| Compound | Symmetry | Case | Functional | Theoretical energy gap [eV] |
|---|---|---|---|---|
| Rb2WO4 | C2/m | +1.5% biaxial strain in the (001) plane | GGA-PBE | 4.7 |
| Pd2BC2 | No. 139 | - | GGA-PBE | 0.0 |